When Cd3MnAs2I2 (No. 156) (antiferromagnetic order between adjacent (0001) planes) is calculated with DFT-HSE06, the calculated Eg is 0.49 eV.
We ran DFT-PBEsol on Cr5P4I4 (No. 156) (under biaxial strain of +2% in the (0001) plane) and found that its calculated Eg is 0.00 eV.
When a two-dimensional crystal of bismuth sulphide (Bi2S3) (lattice fixed to that of Bi2Se3) is calculated with WC, the electron affinity (EA) is 5.75 eV.
When BiSbTe3 (No. 11) (under biaxial strain of -1% in the (001) plane) is calculated with PBE+D3(BJ), the average volume per atom is 32.6 Å³/atom.
We ran PBE+D3(BJ) on Sn2PtS6 (No. 164) and found that its effective mass of electrons is 0.41 mₑ.
When Na2V2B2O7 (No. 163) is calculated with PBE+U, the net magnetic moment μ is 0.00 μB/atom.
We ran DFT-r2SCAN on 4H-carborundum and found that its calculated Eg is 2.60 eV. Measurements on it find a band gap of 3.2 eV (4H, 300 K).
When InAl2Sb2As (Imm2) is calculated with DFT-PBE, the calculated lowest direct bandgap is 0.902 eV.
We ran DFT-PBE on AgInOS (No. 156) (at a pressure of 4 GPa) and found that its DOS near EF (about ±0.2 eV) is 0.417 states/eV per atom and its average Fermi velocity is 2.699 10⁵ m/s.
When Na2PbNP (No. 123) is calculated with PET-OMat-S (machine-learned potential), the formation energy from the elements is 0.28 eV per atom.
When Rb6FeGe2O8 (P-1) is calculated with PBE+U, the net magnetic moment μ is 0.23 μB/atom.
When Sr2CrGeO6 (No. 225) is calculated with SevenNet-0 (machine-learned potential), the average volume per atom is 11.6 Å³/atom.
We ran PBE+D3(BJ) on HfPtS4 (No. 10) (under biaxial strain of -3.6% in the (100) plane) and found that its softest optical mode frequency at q = 0 (negative if unstable) is -87.00 cm^-1.
When TiNbCu4 (No. 216) (under biaxial strain of +3% in the (001) plane) is calculated with DFT (LDA), the average volume per atom is 13.1 Å³/atom.
When Cd3S2Se (No. 10) is calculated with PBE+rVV10L, the DOS near EF (about ±0.4 eV) is 0.094 states/eV per atom.
We ran PET-OMAD-S (machine-learned potential) on Al2In2BiAs2Sb (Pmm2) (remark: without LO-TO splitting) and found that its highest phonon wavenumber at q = 0 (without LO–TO splitting) is 315 cm^-1.
We ran DFT-PBE on B6Sb (No. 166) and found that its low-frequency dielectric constant is 9.3.
When ZrVF6 (Fm-3m) is calculated with DFT-PBE, the Voigt-Reuss-Hill Poisson ratio ν_VRH is 0.312.
We ran DFT-PBEsol on AgCu4CoSn2 (R3m) and found that its DOS near EF (about ±0.2 eV) is 0.473 states/eV per atom.
When a two-dimensional crystal of vanadium(IV) selenide (VSe2) is calculated with DFT-PBEsol (remark: doubtful), the net magnetic moment μ is 0.07 μB/atom.
We ran PBE0@PBE on PbAl2B2O7 (No. 155) and found that its calculated Eg is 6.76 eV.
We ran DFT-PBE on CdZnTe2 (No. 160) and found that its volumetric mass density is 5.466 g/cm^3, its nearest-neighbor distance averaged over all atoms is 2.728 Å, its a is 4.522 Å, its lattice parameter c is 22.29 Å and its ⟨d⟩ from the Te site to its 4 NNs is 2.777 Å.
We ran DFT-PBEsol on Na2H2OS (No. 6) (+0.8% [001] uniaxial strain) and found that its average volume per atom is 13.9 Å³/atom.
When Al5P2As2Sb (No. 44) is calculated with GFN1-xTB (tight binding) (remark: without LO-TO splitting), the highest phonon wavenumber at q = 0 (without LO–TO splitting) is 417 cm^-1.
When EuCo9In2 (No. 127) is calculated with PBE+U, the formation energy from the elements is 0.05 eV per atom.
When TaNbC2 (P4/mmm) (+1% biaxial strain in the (110) plane) is calculated with optB88-vdW, the DOS near EF (about ±0.2 eV) is 0.343 states/eV per atom and the average Fermi velocity is 8.484 10⁵ m/s.
When RuCuAl2 (No. 67) (-1.2% [100] uniaxial strain) is calculated with DFT-PBEsol, the calculated Eg is 0.00 eV.
When CdZnO2 (No. 156) (under biaxial strain of -1% in the (0001) plane) is calculated with DFT-PBEsol, the average volume per atom is 13.8 Å³/atom.
We ran DFT-PBEsol on WMoO6 (No. 4) (under biaxial strain of +1% in the (001) plane) and found that its average volume per atom is 14.0 Å³/atom.
When RhCo (No. 187) (under biaxial strain of -1.2% in the (10-10) plane) is calculated with DFT-PBEsol (remark: without LO-TO splitting), the highest phonon wavenumber at q = 0 (without LO–TO splitting) is 298 cm^-1.
When Ag2AuSn (No. 216) (lattice fixed to that of Li2AuSn) is calculated with DFT-PBEsol, the DOS near EF (about ±0.2 eV) is 0.229 states/eV per atom and the average Fermi velocity is 10.84 10⁵ m/s.
We ran DFT-PBE on WMo3SeTe7 (No. 156) and found that its calculated lowest direct bandgap is 0.614 eV.